BN [P63/mmc], (0001) surface | r2SCAN+D4 | IP: 5.77 eV
PdPt3S4 [P42/m], (121) surface | r2SCAN+rVV10 | IP: 5.61 eV